Simulation summary

- bare TiN(100) slab, reaction [CH3O]* + Mo(CO)6 → [CH3O]Mo(CO)5* + CO at a full inhibitor layer of trimethoxy(propyl)silane (bound by Si(nPr)(OMe)3 → SiC5H13O2* + CH3O*; 1.7 per nm²), less one molecule per cell,, 1.78 nm² cell, gas at 10 Pa: transition-state theory on rev-vdW-DF2//r2SCAN+rVV10 (remark: not checked against measurements; an upper limit; other bonds change too; with estimated vibrations) log10 of the net rate per site in s⁻¹, ignoring competing reactions (150 °C) 2.9, log10 of the net rate per site in s⁻¹, ignoring competing reactions (250 °C) 2.8, log10 of the net rate per site in s⁻¹, ignoring competing reactions (350 °C) 2.8
- clean a-HfO$_2$ surface, reaction Ru(tmm)(CO)3 → Ru(tmm)(CO)2* + CO (Ru(tmm)(CO)3 = tricarbonyl(trimethylenemethane)ruthenium) at a full inhibitor layer of butanethiol (bound by BuSH → C4H9S* + H*; 0.8 per nm²), 1.19 nm² cell, gas at 10 Pa: transition-state theory on ωB97M-V//r2SCAN+rVV10 (remark: not checked against measurements; from a constrained structure, not a true saddle; one patch of a glass that a learned potential made; with estimated vibrations) log10 of the net rate per site in s⁻¹, ignoring competing reactions (150 °C) -13.6, log10 of the net rate per site in s⁻¹, ignoring competing reactions (250 °C) -10.5, log10 of the net rate per site in s⁻¹, ignoring competing reactions (350 °C) -8.9
- clean (110) facet of W, reaction Hf(MeCp)2Me2 → Hf(MeCp)Me2* + MeCp* (Hf(MeCp)2Me2 = dimethylbis(methylcyclopentadienyl)hafnium) at a full inhibitor layer of acetic acid (bound by AcOH → C2H3O2* + ½ H2; 7.4 per nm²), 1.48 nm² cell, gas at 10 Pa: transition-state theory on optB88-vdW//r2SCAN+rVV10 (remark: not checked against measurements; a surface atom is drawn up, over an unknown barrier; from a constrained structure, not a true saddle; its electronic state is in doubt; the final products' energy is unknown; the inhibitors move aside, over an unknown barrier; with estimated vibrations) log10 of the net rate per site in s⁻¹, ignoring competing reactions (150 °C) -104.2, log10 of the net rate per site in s⁻¹, ignoring competing reactions (250 °C) -84.9, log10 of the net rate per site in s⁻¹, ignoring competing reactions (350 °C) -71.8
- clean (0001) facet of Ru, reaction HfCp2Me2 → C12H15Hf* + H* (by C-H scission; HfCp2Me2 = bis(cyclopentadienyl)dimethylhafnium) at a full inhibitor layer of 3-hexyne (bound by hexyne → C6H9* + ½ H2; 3.2 per nm²), 1.57 nm² cell, gas at 10 Pa: transition-state theory on rev-vdW-DF2//r2SCAN+rVV10 (remark: not checked against measurements; assumes that the H is carried off; the inhibitors move aside, over an unknown barrier; with estimated vibrations) log10 of the net rate per site in s⁻¹, ignoring competing reactions (150 °C) -28.5, log10 of the net rate per site in s⁻¹, ignoring competing reactions (250 °C) -23.7, log10 of the net rate per site in s⁻¹, ignoring competing reactions (350 °C) -20.4
- amorphous SiO$_2$ film surface with an areal OH density of 4.1/nm², reaction O-H* + Ru(EtCp)2 → O-Ru(EtCp)* + EtCpH (Ru(EtCp)2 = bis(ethylcyclopentadienyl)ruthenium) at a full inhibitor layer of benzoic acid (bound by PhCOOH + OH* → C7H5O2* + H2O; 3.4 per nm²), 1.45 nm² cell, gas at 10 Pa: transition-state theory on rev-vdW-DF2//r2SCAN+rVV10 (remark: not checked against measurements; from a constrained structure, not a true saddle; one patch of a glass that a learned potential made; the final products' energy is unknown; the slab has a lower form; with estimated vibrations) log10 of the net rate per site in s⁻¹, ignoring competing reactions (150 °C) -79.1, log10 of the net rate per site in s⁻¹, ignoring competing reactions (250 °C) -64.6, log10 of the net rate per site in s⁻¹, ignoring competing reactions (350 °C) -54.8
- clean (110) facet of Mo, reaction [C2H5O]* + Ru(tmm)(CO)3 → [C2H5O]Ru(tmm)(CO)2* + CO (Ru(tmm)(CO)3 = tricarbonyl(trimethylenemethane)ruthenium) at a full inhibitor layer of ethanol (bound by EtOH → C2H5O* + ½ H2; 5.9 per nm²), less one molecule per cell,, 1.54 nm² cell, gas at 10 Pa: transition-state theory on optB88-vdW//r2SCAN+rVV10 (remark: not checked against measurements; a lower path may exist; from a constrained structure, not a true saddle; the reference layer relaxed to a lower form; the top may be a constrained point on the way into the layer; with estimated vibrations) log10 of the net rate per site in s⁻¹, ignoring competing reactions (150 °C) -6.8, log10 of the net rate per site in s⁻¹, ignoring competing reactions (250 °C) -6.0, log10 of the net rate per site in s⁻¹, ignoring competing reactions (350 °C) -5.5
- Si$_{0.5}$Ge$_{0.5}$(100)(2×1) at 1 ML H coverage (one H on each dimer atom), reaction MoF6 → MoF5* + F* (opening one of the surface's Si-Ge bonds), 1.22 nm² cell, gas at 10 Pa: transition-state theory on HSE06-D3(BJ)//r2SCAN+rVV10 (remark: r2SCAN+rVV10 missed its lab check on sticking probabilities; a spin crossing wasn't calculated; an electron probably moves on adsorption; from a constrained structure, not a true saddle; its electronic state is in doubt; one random arrangement of the alloy; the path was followed in a higher electronic state; the product can fall back, so it assumes a further step that takes 1 s; with estimated vibrations) log10 of the net rate per site in s⁻¹, ignoring competing reactions (150 °C) -4.8, log10 of the net rate per site in s⁻¹, ignoring competing reactions (250 °C) -6.4, log10 of the net rate per site in s⁻¹, ignoring competing reactions (350 °C) -7.4, log10 of the net rate per site in s⁻¹, ignoring competing reactions (450 °C) -8.2
- a-Si$_3$N$_4$ with an areal density of 4.3 per nm² for NH$_2$ and 4.3 per nm² for NH, reaction [C8H18O3P]* + Mo(CO)6 → [C8H18O3P]Mo(CO)5* + CO at a full inhibitor layer of octylphosphonic acid (bound by OctPO3H2 + NH2* → PC8H18O3* + NH3; 4.3 per nm²), 1.16 nm² cell, gas at 10 Pa: transition-state theory on r2SCAN+rVV10 (remark: not checked against measurements; from a constrained structure, not a true saddle; its edge-sharing tetrahedra may be unusually reactive; one patch of a glass that a learned potential made; the final products' energy is unknown; the slab has a lower form; with estimated vibrations) log10 of the net rate per site in s⁻¹, ignoring competing reactions (150 °C) -47.8, log10 of the net rate per site in s⁻¹, ignoring competing reactions (250 °C) -38.8, log10 of the net rate per site in s⁻¹, ignoring competing reactions (350 °C) -32.6